DFT results

Within PBEsol, a neutral vacant Ga site (site 2 of 2) in Y3In3Ga2N8 (Pm) (32 atoms per supercell) is found to have a cell spin magnetic moment of 1 μ_B and a maximum atom-resolved spin moment of 0.552 μ_B.